Calculated properties

Crystal  Symmetry  Theory  net spin moment [μB/atom]
BaGeC2  Cmcm  r2SCAN meta-GGA  0.00